Computed values

formula & symmetry & expt. & theory & result \\
\hline
pyrite-type lead dioxide & - & PbO2 (P42/mnm): density = 9.37 g/cm³ (298 K) & r2SCAN & lattice parameter a 5.367 Å; ρ 10.28 g/cm^3; mean nearest-neighbor separation 2.191 Å \\
MnNi2In3 & P4/mmm & - & PBEsol & lattice parameter a 3.060 Å; unit cell dimension c 9.923 Å; ρ 9.238 g/cm^3; mean nearest-neighbor separation 2.703 Å; shortest In nearest-neighbour distance 2.678 Å; longest center-to-vertex distance in the In coordination polyhedron 3.174 Å \\